Simulation summary

| Crystal | Space group | Case | Theory | Remark | Result |
|---|---|---|---|---|---|
| Ba2GeO2Te2 | P21/m | - | DFT (PBEsol) | - | incompressibility 39 GPa |
| Sc3Zn2Ga | P4/mmm | neutral Sc vacancy (next to 4 Ga and 4 Zn), 24-atom cell | HISS | - | average DOS within approximately ±0.4 eV of the Fermi level 0.486 states/eV per atom |
| HgPb2MgSe4 | I-42m | - | HSE06 hybrid DFT | - | average volume per atom 34 A^3/atom |
| kesterite ZnCu2GeTe4 | - | In_Cu (site 1 of 2), 1/10 substitution | MACE-MPA-0 (machine-learned potential) | - | substitutional energy -0.1 eV |
| monoclinic tungsten diphosphide | - | Bi_P (6-fold site), 1/24 substitution | r2SCAN meta-GGA | - | unit-cell edge length a 8.571 Å; b 3.215 Å; unit-cell edge length c 7.508 Å; average nearest-neighbor distance at the 6-coordinate dopant site 2.715 Å; atomic volume change ΔΩ/Ω0 2.582 % |
| CdBa2S3 | Pnma | Sr_Ba (10-fold site), 1/16 substitution | HSE06 hybrid DFT | - | calculated maximum bandgap in the neighbourhood of the Fermi energy 3.167 eV; calculated highest occupied to lowest unoccupied eigenvalue gap 3.167 eV |
| rock-salt ZnO | Fm-3m | Cd substituting for Zn, 1 in 16 | vdW-DF2 | doubtful: it includes the strain energy of another functional's geometry | substitutional energy 1.0 eV |
| SnNiPtSc | F-43m | Zr_Sc, 1/8 substitution | MACE-MPA-0 (machine-learned potential) | - | substitutional energy 0.4 eV |
| AcNaPo2 (11-20) surface | R-3m | 12.0 Å thin film | HSEsol | doubtful: it includes the strain energy of another functional's geometry | surface energy γ 0.6 J/m2 |
| PdTaTiHf (110) surface | P4mm | 4.6 Å thin film | r2SCAN meta-GGA | - | surface energy γ 2.0 J/m2 |
| ordered Al0.5Ga3.5C3 | Pm | - | HLE16 | doubtful | CBM effective mass 0.27 m0 |
| ZnKSb (11-20) surface | P63/mmc | 9.0 Å thin film | HSE06 hybrid DFT | - | ⟨dNN⟩ 2.831 Å; geometric slab thickness excluding atomic radii 7.290 Å; shortest interatomic distance d_min 2.485 Å |
| Ag3Pd (10-11) surface | P63/mmc | 10.1 Å thin film | LDA (VWN) | - | average DOS within approximately ±0.2 eV of the Fermi level 0.269 states/eV per atom |
| Ni5Si | Cmmm | V_Ni (q = 0) (site 3 of 3), supercell of 36 atoms | DFT (PBEsol) | - | average outward displacement of the defect's nearest neighbors -0.037 Å; displacement d_max of the most displaced host atom 0.194 Å |
| low cristobalite (silica) | - | V_Si (q = 0), supercell of 24 atoms | r2SCAN meta-GGA | - | energy at which optical absorption first reaches 10 per micrometre 1.714 eV; optical reflectivity at a wavelength of 589 nm 11.47 %; index of refraction at 589 nm 1.615; extinction coefficient k at 589 nm 0.677; index of refraction at 193 nm 1.478; extinction coefficient k at 193 nm 0.009 |
| Al2IrLa | R3m | Ni_Ir, 1/16 substitution | vdW-DF2 | - | average DOS within approximately ±0.4 eV of the Fermi level 0.682 states/eV per atom |
| ordered GaSe0.5S0.5 | Imm2 | 2D sheet, 2-layer-thick film | r²SCAN+D3(BJ) | doubtful | CBM effective mass 0.37 m0 |
| ordered In1.5Ga2.5C3 | Pm | - | DFT (PBEsol) | - | average volume per atom 14 A^3/atom |
| CdSn2Se2S | I4/mmm | - | TM | doubtful: it includes the strain energy of another functional's geometry | CdSn2S3–CdSn2Se3 mixing energy (I4/mmm endmembers as reference) 6.821 meV/atom |
| SrCaPd2P2 | Pmm2 | - | MACE-MPA-0 (machine-learned potential) | doubtful: the cell and its end members may not have kept one structure | CaPdP–SrPdP mixing energy (Pmc21 endmembers as reference) -0.822 meV/atom |
| Ba2NaO6At | Fm-3m | - | r2SCAN meta-GGA | - | average volume per atom 15 A^3/atom |
| Al4Ti12C7P | P-3m1 | middle pair | r2SCAN meta-GGA | - | average DOS within approximately ±0.4 eV of the Fermi level 0.344 states/eV per atom |
| VNICl3 | - | S_Cl (site 3 of 3) in a sheet, with 16.7% sulfur | HSE06 hybrid DFT | doubtful | work function Φ 6.9 eV |
| Zr3S2Se3Te | - | Se_Zr (q = 0) (next to 1 S, 4 Se and 1 Te) in a sheet, relative to the pure elements, supercell of 27 atoms | vdW-DF3-opt2 | doubtful: it includes the strain energy of another functional's geometry | formation energy E_f 4.8 eV |
| Rb4Hg2O | C2/m | (110) surface, 12.4 Å film | vdW-DF3-opt2 | doubtful: it includes the strain energy of another functional's geometry | surface energy γ 0.2 J/m2 |
| Al2MgSe2Te2 | C2 | - | DFT (PBEsol) | - | Debye temperature derived from elastic moduli 220.6 K |
| Mn4CoTe6 | R-3 | - | DFT (PBEsol) | - | Poisson's ratio νH in the Hill approximation 0.223; longitudinal sound speed in the polycrystalline material 3.562 km s⁻¹; transverse sound velocity vt of the polycrystalline aggregate 2.127 km s⁻¹; Debye temperature derived from elastic moduli 257.1 K |
| CuScCa2O6 | Fm-3m | - | HSE06 hybrid DFT | doubtful: it includes the strain energy of another functional's geometry | ΔEf -1.9 eV atom⁻¹ |
| NbNaS6 | Cc | Te_S (site 1 of 6), 1/24 substitution | HISS | - | calculated maximum bandgap in the neighbourhood of the Fermi energy 2.715 eV; calculated highest occupied to lowest unoccupied eigenvalue gap 2.715 eV |
| Ge2Sb4Se3Te5 | Cm | I_Se (next to 3 Sb), 1/9 substitution | DFT-LDA | doubtful: it includes the strain energy of another functional's geometry | substitutional energy 0.0 eV |
| ordered SnS0.5Se1.5 | P1 | Te_Se (site 5 of 6), 1/12 substitution | RS-DDH | - | calculated maximum bandgap in the neighbourhood of the Fermi energy 1.058 eV; calculated highest occupied to lowest unoccupied eigenvalue gap 1.058 eV |
| CdClI | - | sheet | HISS | - | calculated maximum bandgap in the neighbourhood of the Fermi energy 4.407 eV; calculated highest occupied to lowest unoccupied eigenvalue gap 4.407 eV |